Crystal  Symmetry  Functional  Result
Ca2Cu4In3  Cmce  DFT (r2SCAN)  per-atom electron population of the occupied Cu(3d) states 9.8; centre of gravity of the occupied Cu 3d states with respect to the Fermi energy -3.14 eV; per-atom electron population of the occupied In(5s) states 1.3; centre of gravity of the occupied In 5s states with respect to the Fermi energy -5.77 eV; per-atom electron population of the occupied In(5p) states 2.8; centre of gravity of the occupied In 5p states with respect to the Fermi energy -2.62 eV
BaCa2WN4  Pmn2_1  DFT (r2SCAN)  per-atom electron population of the occupied Ba(5p) states 5.9; centre of gravity of the occupied Ba 5p states with respect to the top of the valence band -11.78 eV; per-atom electron population of the occupied W(5d) states 3.7; centre of gravity of the occupied W 5d states with respect to the top of the valence band -3.09 eV; per-atom electron population of the occupied N(2p) states 4.5; centre of gravity of the occupied N 2p states with respect to the top of the valence band -1.72 eV
C10H17N3O6  P-1  r²SCAN+rVV10  per-atom electron population of the occupied N(2p) states 2.0; centre of gravity of the occupied N 2p states with respect to the top of the valence band -7.89 eV
CuNiSe4  C2/m  DFT (r2SCAN)  per-atom electron population of the occupied Cu(3d) states 9.5; centre of gravity of the occupied Cu 3d states with respect to the Fermi energy -3.34 eV; per-atom electron population of the occupied Ni(3d) states 8.6; centre of gravity of the occupied Ni 3d states with respect to the Fermi energy -2.71 eV; per-atom electron population of the occupied Se(4p) states 4.3; centre of gravity of the occupied Se 4p states with respect to the Fermi energy -3.70 eV
Cu2TeSeS2  Cmc2_1  DFT (r2SCAN)  per-atom electron population of the occupied Cu(3d) states 9.7; centre of gravity of the occupied Cu 3d states with respect to the top of the valence band -2.39 eV; per-atom electron population of the occupied Te(5s) states 1.9; centre of gravity of the occupied Te 5s states with respect to the top of the valence band -12.45 eV; per-atom electron population of the occupied Te(5p) states 3.4; per-atom electron population of the occupied Se(4p) states 4.6
Cs2MgGeO4  Pc  DFT (r2SCAN)  per-atom electron population of the occupied Cs(5p) states 5.9; centre of gravity of the occupied Cs 5p states with respect to the top of the valence band -7.23 eV; per-atom electron population of the occupied Ge(4s) states 0.5; centre of gravity of the occupied Ge 4s states with respect to the top of the valence band -6.22 eV; per-atom electron population of the occupied Ge(4p) states 1.0; centre of gravity of the occupied Ge 4p states with respect to the top of the valence band -3.20 eV
Sc3PdS  Cmcm  DFT (r2SCAN)  per-atom electron population of the occupied Sc(3d) states 1.8; centre of gravity of the occupied Sc 3d states with respect to the Fermi energy -1.89 eV; per-atom electron population of the occupied Pd(4d) states 9.2; centre of gravity of the occupied Pd 4d states with respect to the Fermi energy -3.57 eV; per-atom electron population of the occupied S(3p) states 4.7; centre of gravity of the occupied S 3p states with respect to the Fermi energy -5.22 eV
Ba3Ir4Sn4  I-43m  DFT (r2SCAN)  per-atom electron population of the occupied Ba(5p) states 5.9; centre of gravity of the occupied Ba 5p states with respect to the Fermi energy -13.60 eV; per-atom electron population of the occupied Ir(5d) states 8.2; centre of gravity of the occupied Ir 5d states with respect to the Fermi energy -2.48 eV; per-atom electron population of the occupied Sn(5s) states 1.6; centre of gravity of the occupied Sn 5s states with respect to the Fermi energy -7.57 eV
MgIn4Ga  Pmmm  DFT (r2SCAN)  per-atom electron population of the occupied Ga(4p) states 1.8; centre of gravity of the occupied Ga 4p states with respect to the Fermi energy -3.87 eV
Sc3CrGa3Ge2  P-62m  DFT (r2SCAN)  per-atom electron population of the occupied Sc(3d) states 1.9; centre of gravity of the occupied Sc 3d states with respect to the Fermi energy -2.28 eV; per-atom electron population of the occupied Cr(3d) states 5.1; centre of gravity of the occupied Cr 3d states with respect to the Fermi energy -2.21 eV; per-atom electron population of the occupied Ga(4s) states 1.1; centre of gravity of the occupied Ga 4s states with respect to the Fermi energy -7.12 eV
Cs3VO3S  P2_1/m  r²SCAN+rVV10  per-atom electron population of the occupied Cs(5p) states 5.9; centre of gravity of the occupied Cs 5p states with respect to the top of the valence band -7.25 eV; per-atom electron population of the occupied V(3d) states 3.1; centre of gravity of the occupied V 3d states with respect to the top of the valence band -2.84 eV; per-atom electron population of the occupied O(2p) states 4.9; centre of gravity of the occupied O 2p states with respect to the top of the valence band -2.10 eV
K3Bi2PaO9  P-3m1  DFT (r2SCAN)  per-atom electron population of the occupied Pa(6d) states 1.7; centre of gravity of the occupied Pa 6d states with respect to the top of the valence band -2.74 eV; per-atom electron population of the occupied Pa(5f) states 1.6; centre of gravity of the occupied Pa 5f states with respect to the top of the valence band -1.70 eV; per-atom electron population of the occupied O(2p) states 4.9; centre of gravity of the occupied O 2p states with respect to the top of the valence band -1.64 eV
Pd8InSb2  Cm  DFT (r2SCAN)  per-atom electron population of the occupied Sb(5s) states 1.5; centre of gravity of the occupied Sb 5s states with respect to the Fermi energy -10.43 eV; per-atom electron population of the occupied Sb(5p) states 3.2; centre of gravity of the occupied Sb 5p states with respect to the Fermi energy -4.48 eV
La8RuIr2Pt  P2/m  DFT (r2SCAN)  per-atom electron population of the occupied La(5d) states 2.0; centre of gravity of the occupied La 5d states with respect to the Fermi energy -2.02 eV; per-atom electron population of the occupied La(4f) states 0.2; centre of gravity of the occupied La 4f states with respect to the Fermi energy -2.24 eV; per-atom electron population of the occupied Ru(4d) states 7.4; centre of gravity of the occupied Ru 4d states with respect to the Fermi energy -2.13 eV
Sc2Si  Pnma  DFT (r2SCAN)  per-atom electron population of the occupied Sc(3d) states 1.9; centre of gravity of the occupied Sc 3d states with respect to the Fermi energy -1.77 eV; per-atom electron population of the occupied Si(3p) states 3.5; centre of gravity of the occupied Si 3p states with respect to the Fermi energy -2.58 eV
TaNi2Te2  Pnma  r²SCAN+rVV10  per-atom electron population of the occupied Te(5p) states 4.3; centre of gravity of the occupied Te 5p states with respect to the Fermi energy -3.77 eV
Pr2(I2O6)(IO3)4  P2_1/c  DFT (r2SCAN)  per-atom electron population of the occupied Pr(5d) states 1.1; centre of gravity of the occupied Pr 5d states with respect to the top of the valence band -2.99 eV; per-atom electron population of the occupied I(5p) states 2.2; centre of gravity of the occupied I 5p states with respect to the top of the valence band -4.90 eV; per-atom electron population of the occupied O(2p) states 4.9; centre of gravity of the occupied O 2p states with respect to the top of the valence band -2.13 eV
Sc2TeS  R3m  DFT (r2SCAN)  per-atom electron population of the occupied Sc(3d) states 2.0; centre of gravity of the occupied Sc 3d states with respect to the Fermi energy -3.05 eV; per-atom electron population of the occupied Te(5s) states 1.7; centre of gravity of the occupied Te 5s states with respect to the Fermi energy -12.49 eV; per-atom electron population of the occupied Te(5p) states 4.6; centre of gravity of the occupied Te 5p states with respect to the Fermi energy -4.08 eV
CeIrSi  P2_13  DFT (r2SCAN)  per-atom electron population of the occupied Ce(5d) states 2.0; centre of gravity of the occupied Ce 5d states with respect to the Fermi energy -2.48 eV; per-atom electron population of the occupied Ce(4f) states 1.2; centre of gravity of the occupied Ce 4f states with respect to the Fermi energy -0.35 eV; per-atom electron population of the occupied Ir(5d) states 8.1; centre of gravity of the occupied Ir 5d states with respect to the Fermi energy -3.03 eV
Cs2CaZnBi2  Ibam  r²SCAN+rVV10  per-atom electron population of the occupied Cs(5p) states 6.0; centre of gravity of the occupied Cs 5p states with respect to the top of the valence band -9.52 eV; per-atom electron population of the occupied Zn(3d) states 10; centre of gravity of the occupied Zn 3d states with respect to the top of the valence band -6.66 eV; per-atom electron population of the occupied Bi(6s) states 1.8; centre of gravity of the occupied Bi 6s states with respect to the top of the valence band -9.87 eV
RbPtUTe3  Cmcm  r²SCAN+rVV10  per-atom electron population of the occupied Rb(4p) states 6.0; centre of gravity of the occupied Rb 4p states with respect to the Fermi energy -11.73 eV; per-atom electron population of the occupied Pt(5d) states 9.0; centre of gravity of the occupied Pt 5d states with respect to the Fermi energy -3.03 eV; per-atom electron population of the occupied U(6d) states 2.7; per-atom electron population of the occupied U(5f) states 3.0
Ni7GaSb2As2  I4/mmm  DFT (r2SCAN)  per-atom electron population of the occupied Ni(3d) states 8.9; centre of gravity of the occupied Ni 3d states with respect to the Fermi energy -2.04 eV; per-atom electron population of the occupied Ga(4s) states 1.3; centre of gravity of the occupied Ga 4s states with respect to the Fermi energy -7.55 eV; per-atom electron population of the occupied Ga(4p) states 2.6; centre of gravity of the occupied Ga 4p states with respect to the Fermi energy -4.07 eV
Ag2MgInTe4  I-4  r²SCAN+rVV10  per-atom electron population of the occupied Ag(4d) states 9.8; centre of gravity of the occupied Ag 4d states with respect to the Fermi energy -3.76 eV; per-atom electron population of the occupied In(5s) states 1.1; centre of gravity of the occupied In 5s states with respect to the Fermi energy -5.92 eV; per-atom electron population of the occupied In(5p) states 1.7; per-atom electron population of the occupied Te(5s) states 1.8
CaLaAg4Si4  P4/mmm  DFT (r2SCAN)  per-atom electron population of the occupied Si(3p) states 3.3; centre of gravity of the occupied Si 3p states with respect to the Fermi energy -3.08 eV
MnTiVSe2S2  Cm  DFT (r2SCAN)  per-atom electron population of the occupied Mn(3d) states 5.3; centre of gravity of the occupied Mn 3d states with respect to the top of the valence band -3.20 eV; per-atom electron population of the occupied Ti(3d) states 2.7; centre of gravity of the occupied Ti 3d states with respect to the top of the valence band -2.98 eV; per-atom electron population of the occupied V(3d) states 3.8; centre of gravity of the occupied V 3d states with respect to the top of the valence band -1.60 eV
Mg2Ir3PtGe4  P-4m2  DFT (r2SCAN)  per-atom electron population of the occupied Ge(4p) states 2.9; centre of gravity of the occupied Ge 4p states with respect to the Fermi energy -4.70 eV
Y3BeCrS7  P6_3  DFT (r2SCAN)  per-atom electron population of the occupied Y(4d) states 1.7; per-atom electron population of the occupied Cr(3d) states 4.8; centre of gravity of the occupied Cr 3d states with respect to the top of the valence band -2.41 eV; per-atom electron population of the occupied S(3p) states 4.7; centre of gravity of the occupied S 3p states with respect to the top of the valence band -2.39 eV
MnScInSe3  Cmcm  r²SCAN+rVV10  per-atom electron population of the occupied Se(4p) states 4.7; centre of gravity of the occupied Se 4p states with respect to the top of the valence band -2.85 eV
Ba2ScPt4Ga3  P-4m2  DFT (r2SCAN)  per-atom electron population of the occupied Ga(4s) states 1.4; centre of gravity of the occupied Ga 4s states with respect to the Fermi energy -6.58 eV; per-atom electron population of the occupied Ga(4p) states 2.4; centre of gravity of the occupied Ga 4p states with respect to the Fermi energy -3.15 eV
Tb9Sb5O5  P4/n  DFT (r2SCAN)  per-atom electron population of the occupied O(2p) states 4.8; centre of gravity of the occupied O 2p states with respect to the Fermi energy -6.00 eV
KPbP  P6_3mc  r²SCAN+rVV10  per-atom electron population of the occupied K(3p) states 6.0; centre of gravity of the occupied K 3p states with respect to the top of the valence band -14.68 eV; per-atom electron population of the occupied Pb(6s) states 1.7; centre of gravity of the occupied Pb 6s states with respect to the top of the valence band -8.14 eV; per-atom electron population of the occupied Pb(6p) states 2.3; per-atom electron population of the occupied P(3p) states 3.9
Ba2VF6  P2_1/c  r²SCAN+U  per-atom electron population of the occupied Ba(5p) states 5.9; centre of gravity of the occupied Ba 5p states with respect to the top of the valence band -13.11 eV; per-atom electron population of the occupied V(3d) states 3.4; centre of gravity of the occupied V 3d states with respect to the top of the valence band -0.93 eV; per-atom electron population of the occupied F(2p) states 5.7; centre of gravity of the occupied F 2p states with respect to the top of the valence band -5.77 eV